crystal; case; method; remark; adsorption energy (negative if bound) [eV]
CH3OH adsorbed on CH2CHCH2-precovered Ru(0001) with 2.9 CH2CHCH2 per nm²; supercell area of 1.02 nm²; optB88-vdW//rev-vdW-DF2; the same calculation in rev-vdW-DF2 missed its lab check on clean surfaces; -0.64